Calculated properties

one Ni atom dissolved in the fluorosilicate dielectric (SiOF) with 7% F, charge +1, mean over cells' lowest sites
functional: r²SCAN
remark: the glass is a bond-switching model
q_Bader(Ni): 0.76 e
net spin moment: 1 Bohr magnetons

adsorbate-free Ni(111), surface Ni atom (bonded to 9 Ni, and to Mo of the adsorbate; 0.2 Å below the adsorbate-free surface's top heavy atom) beside the adsorbed product of the step MoCl5 → MoCl4* + Cl*, coverage 1.20 per nm²
functional: r2SCAN on r2SCAN+rVV10 geometries
remark: the product may have lower forms
ground-state partial charge on Ni from Bader analysis: -0.19 e
net Bader charge of the core-ionized nickel atom, core-hole charge included: 0.01 e
Ni local magnetic moment (spin part, ground state): 0.51 Bohr magnetons
spin moment on the nickel atom in the core-hole final state: 0.05 Bohr magnetons

H-covered Si(100)-p(2×1) with all dimers doubly occupied (one H per dimer Si), Ni atom (in C8H18N2Ni; bonded to H and 2 N, and to 2 Si of the surface) of the adsorbed product of the step Si-H* + Ni(iPr-amd)2 → Si-Ni(iPr-amd)* + HiPr-amd (iPr-amd = N,N'-diisopropylacetamidinato), coverage 0.85 per nm²
functional: r2SCAN on r2SCAN+rVV10 geometries
remark: the product may have lower forms
ground-state partial charge on Ni from Bader analysis: 0.35 e
net Bader charge of the core-ionized nickel atom, core-hole charge included: 0.50 e
adsorbate's uptake of Bader electrons in response to core ionisation (overstates the charge transfer): 0.58

Ni interstitial in a-ZnSnO3, charge +2, mean over cells
functional: r²SCAN
remark: a learned potential made the glass
QTAIM charge of Ni at the start of migration: 1.27 e
total magnetic moment in the initial state of migration: 2 Bohr magnetons
shortest interatomic distance to Ni in the initial state of migration: 1.96 Å
initial-state strain energy of the glass matrix for migration: 2.62 eV